Calculations on a (001)-oriented surface of GeVSe (P4/nmm) with r²SCAN yield an E_vac − EF of 5.02 eV.
Calculations on FeNi2Te2 (P2_1/m) with r²SCAN yield a calculated density of 7.66 g/cm^3, an energy above the convex hull of competing phases of 96 meV per atom, a cohesion energy of 3.78 eV/atom and a DOS(EF) of 0.61 per eV per atom.
With learned potential, on a structure that it relaxed and DFT didn't, we obtain for the (001) surface of Tm2MgNi4In (Pmm2) a machine-learning force field (MLFF) adsorption energy ΔE_ads of H at a geometry relaxed only with the MLFF of -0.67 eV, a machine-learning force field (MLFF) adsorption energy ΔE_ads of N at a geometry relaxed only with the MLFF of -1.43 eV and a ΔE_H* − ΔE_N* (ML potential, geometry relaxed by the same potential and not by DFT) of 0.76 eV.
With PBEsol, we obtain for Ga3InAs4 at +1.5% strain a mixing energy relative to the binary end members of 17.3 meV per atom.
With r²SCAN+rVV10, we obtain for a (110)-oriented surface of InNaSi2O6 clinopyroxene a surface formation energy of 1.15 J/m².
With r²SCAN+rVV10, we obtain for Ga2Ba3O5Br2 (I4/mmm) a net spin moment of 0.00 Bohr magnetons per atom.
With r²SCAN, we obtain for K2Pd3As (R-3m) a net spin moment of 0.00 Bohr magnetons per atom.
Calculations on Pd2B (Pnnm) with PBE yield a net spin moment of 0.00 Bohr magnetons per atom.
With r²SCAN+rVV10, we obtain for ZrIn2I6 (P2_1/c) an E_form of -0.84 eV/atom.
Calculations on CoNi3B4 (Amm2) with r²SCAN yield a calculated density of 7.39 g/cm^3, an energy above the convex hull of competing phases of 5 meV per atom, a cohesion energy of 5.68 eV/atom and a DOS(EF) of 0.33 per eV per atom.
Calculations on Be/In co-doped GaN (Be: 10^19 cm⁻³, In: 10^19 cm⁻³, growth temperature: 700 °C, anion share: 1) with VASP (PBEsol with hybrid band edges) yield an acceptor ionisation energy of 0.406 eV.
Calculations on Pt8La2B8H (P-1) (spin-unpolarized) with r²SCAN yield a theoretical band gap of 0.00 eV.
With r²SCAN, we obtain for DyRhBi (P-62m) an E_form of -0.84 eV/atom.
With PBE spin-spin tensor, we obtain for ClV⁺ in 3C-SiC with back C at (−2, −1.6, 0)% strain a zero-field splitting D of 2188 MHz and a rhombic zero-field splitting of 469 MHz.
Calculations on niobium-doped MoSe2 containing 30 mol% MoTe2, with a dopant concentration of 10^20.6 cm⁻³, grown at 800 °C and anion share 0.6 with VASP (PBEsol with hybrid band edges) (remark: an upper limit) yield a log₁₀ of the charge carried by compensating defects in e per cm³ of 12.
With HSE06, we obtain for an uncomplexed niobium point defect in HfO2 with μ(O) at −4.3 eV relative to its reference (remark: Fermi level 2 eV below the conduction edge) an E_form of 0.529 eV.
With r²SCAN, we obtain for IrMgLiH6 (F-43m) a cell volume per atom of 8.0 Å³/atom.
Calculations on BiPbKF6 (Imm2) with r²SCAN yield a cell volume per atom of 16.8 Å³/atom.
Calculations on Au4La3Ge4 (Immm) with r²SCAN yield an E_form of -0.83 eV/atom.
Calculations on Pb4PtTi3O12 (R3c) with r²SCAN yield an E_form of -2.10 eV/atom.
With r²SCAN+rVV10, we obtain for the (11-20) surface of BaMgSbH (P3m1) a surface formation energy of 0.79 J/m².
Calculations on Ni2ThTb2 (P4/mbm) with r²SCAN (remark: 4f moments left out) yield a net spin moment of 0.00 Bohr magnetons per atom.
Calculations on a (210)-oriented surface of L21 VRu2Ge with learned potential, on a structure that it relaxed and DFT didn't yield a N adsorption energy from a machine-learned potential (structure relaxed with the same potential) of -0.84 eV, an O adsorption energy from a machine-learned potential (structure relaxed with the same potential) of -0.98 eV and a MLIP adsorption energy difference (N minus O) at MLIP-optimized geometries of 0.14 eV.
With r²SCAN, we obtain for GaOs2B (Amm2) an E_form of -0.04 eV/atom.